First-principles data

| Formula | Case | Functional | Remark | Hf 4f7/2 XPS peak position on a binding-energy scale zeroed at the adsorbate-free surface's vacuum level and calibrated with one measured line [eV] |
|---|---|---|---|---|
| hydroxylated m-HfO$_2$(-111) with terminal and bridging OH coverages of 2.3 and 2.3 nm⁻² | surface Hf atom (bonded to 6 O, and to Cl of the adsorbate; 1.9 Å below the adsorbate-free surface's top heavy atom) beside intact adsorbed HCl, adsorbed at a surface density of 0.76 × 10¹⁴ per cm² | r2SCAN ΔSCF on r2SCAN+rVV10 geometries | its lab check passed, but had no case like this; its calibration, in a metal, may not carry over; at best metastable, as a reacted form is lower; less sure for a transition metal in a compound | 21.55 |